First-principles data

Task: estimate the r²SCAN result for LaNbVSi₂C (P4/mmm, no. 123) (periodic 1/1 multilayer).
Answer: D(E) averaged from about 0.4 eV below to about 0.4 eV above EF 0.561 states/eV per atom